Simulation summary

RuAl(110) with 1.0 Br per nm² on its terrace, etch step *Al + *Br → AlBr(g) (the Al is an adatom, and takes Br from the terrace), 1.00 nm² cell
functional: r2SCAN+rVV10
remark: not checked against measurements; r2SCAN+rVV10's magnetism here may be an artefact
reaction energy including product desorption: 3.52 eV
energy of reaction to the adsorbed products, desorption energy not included: 0.01 eV
product desorption energy: 3.51 eV

N$_2$H$_4$(ad) → 2 NH$_2$(ad) on Ir(111) (NH precoverage: 3.9 nm⁻²), 1.03 nm² cell
functional: optB88-vdW//rev-vdW-DF2
remark: not checked against measurements; the layer has a lower arrangement that the search missed; the search may have missed a lower arrangement of the layer
ΔE$_r$ (each adsorbed species calculated separately): -0.79 eV

otherwise clean Si0.75Ge0.25(001)-2×1, strained to the lattice of Si (−1.0%), reaction H* + H* → H2(g) (recombinative desorption) at neighbouring atoms of two dimers in one row (Si-H and Si-H), 2.36 nm² cell
functional: HSE06-D3(BJ)//r2SCAN+rVV10
remark: not checked against measurements; one random arrangement of the alloy
ΔE$_{rxn}$ (separated products): 1.69 eV
E$_{rxn}$, adsorbed final state, no desorption: 1.58 eV
desorption energy of the gaseous product: 0.11 eV

reaction Ti(CH3CH(CH3)O)4* → Ti(CH3CH(CH3)O)3* + CH3CH(CH3)O* on Al-terminated γ-TiAl(110)
functional: rev-vdW-DF2
remark: this method puts whole depositions too far uphill
ΔE$_r$ (each adsorbed species calculated separately): 0.20 eV